a-InGaZnO4 cooled at a rate of 3 × 10¹² K/s, Ga atom (bonded to 4 O at 1.80 to 1.94 Å), defect-free, melt-quenched sample 2
functional: r2SCAN with semicore states
remark: such values missed their lab check; a learned potential made the glass
⁷¹Ga quadrupolar coupling constant C_Q: 20.5 MHz